According to a dielectric-dependent hybrid with spin–orbit coupling, Sr$_{0.5}$Ca$_{0.5}$ZrO$_{3}$/Sr$_{0.5}$Ca$_{0.5}$SnO$_{3}$, (001) orientation, at the in-plane lattice constant of Ba$_{0.5}$Pb$_{0.5}$TiO$_{3}$ (remark: this method failed a lab check: barrier for electrons) has a conduction band offset of Sr$_{0.5}$Ca$_{0.5}$SnO$_{3}$ with respect to Sr$_{0.5}$Ca$_{0.5}$ZrO$_{3}$ of -1.445 eV. At the a dielectric-dependent hybrid with spin–orbit coupling level, β-(Al$_{0.25}$Ga$_{0.75}$)$_{2}$O$_{3}$/β-(Al$_{0.625}$Ga$_{0.375}$)$_{2}$O$_{3}$, (001) orientation, at the in-plane lattice constant of β-Al$_{0.75}$Ga$_{1.25}$O$_{3}$ shows a conduction band offset of β-(Al0.625Ga0.375)2O3 with respect to β-(Al0.25Ga0.75)2O3 of 0.775 eV, a calculated band gap of β-(Al0.25Ga0.75)2O3 of 5.611 eV and a calculated band gap of β-(Al0.625Ga0.375)2O3 of 6.570 eV. According to HSE06 with spin–orbit coupling, InAlP (In fraction 0.875)/InAsP (P fraction 0.6875), (001) orientation, at the in-plane lattice constant of InP has a conduction band offset of InAs$_{0.3125}$P$_{0.6875}$ with respect to In$_{0.875}$Al$_{0.125}$P of -0.323 eV, a valence band offset of In$_{0.875}$Al$_{0.125}$P with respect to InAs$_{0.3125}$P$_{0.6875}$ of -0.230 eV, a calculated band gap of In$_{0.875}$Al$_{0.125}$P of 1.573 eV and a calculated band gap of InAs$_{0.3125}$P$_{0.6875}$ of 1.020 eV. At the HSE06 with spin–orbit coupling level, InP/ZnCdSe (Zn fraction 0.1875), (110) orientation, at the in-plane lattice constant of InP (remark: this method failed a lab check: barrier for electrons) shows a conduction band offset of Zn$_{0.1875}$Cd$_{0.8125}$Se with respect to InP of -0.214 eV. At the HSE06 with spin–orbit coupling level, InAlSb (In fraction 0.0625)/GaSb, (110) orientation, at the in-plane lattice constant of GaSb shows a conduction band offset of GaSb with respect to In$_{0.0625}$Al$_{0.9375}$Sb of -0.385 eV, a valence band offset of In$_{0.0625}$Al$_{0.9375}$Sb with respect to GaSb of -0.361 eV, a calculated band gap of In$_{0.0625}$Al$_{0.9375}$Sb of 1.340 eV and a calculated band gap of GaSb of 0.593 eV. According to HSE06 with spin–orbit coupling, InGaP (In fraction 0.6875)/InGaAs (In fraction 0.3125), (001) orientation, at the in-plane lattice constant of GaAs has a conduction band offset of In$_{0.3125}$Ga$_{0.6875}$As with respect to In$_{0.6875}$Ga$_{0.3125}$P of -0.276 eV, a valence band offset of In$_{0.6875}$Ga$_{0.3125}$P with respect to In$_{0.3125}$Ga$_{0.6875}$As of -0.516 eV, a calculated band gap of In$_{0.6875}$Ga$_{0.3125}$P of 1.670 eV and a calculated band gap of In$_{0.3125}$Ga$_{0.6875}$As of 0.878 eV. At the HSE06 with spin–orbit coupling level, SiGe (Ge fraction 0.21875)/SiGe (Ge fraction 0.625), (110) orientation, at the in-plane lattice constant of Si shows a conduction band offset of Si$_{0.375}$Ge$_{0.625}$ with respect to Si$_{0.78125}$Ge$_{0.21875}$ of 0.074 eV, a valence band offset of Si$_{0.78125}$Ge$_{0.21875}$ with respect to Si$_{0.375}$Ge$_{0.625}$ of -0.437 eV, a calculated band gap of Si$_{0.78125}$Ge$_{0.21875}$ of 0.938 eV and a calculated band gap of Si$_{0.375}$Ge$_{0.625}$ of 0.575 eV. At the HSE06 with spin–orbit coupling level, InP/In0.3125Al0.1875Ga0.5As on InP(110) shows a conduction band offset of In$_{0.3125}$Al$_{0.1875}$Ga$_{0.5}$As with respect to InP of -0.092 eV, a valence band offset of InP with respect to In$_{0.3125}$Al$_{0.1875}$Ga$_{0.5}$As of -0.401 eV, a calculated band gap of InP of 1.384 eV and a calculated band gap of In$_{0.3125}$Al$_{0.1875}$Ga$_{0.5}$As of 0.891 eV.